DFT results

## Hf3Ru2Ni in P4/mmm
DFT (r2SCAN) results
average DOS within approximately ±0.2 eV of the Fermi level: 0.645 states/eV per atom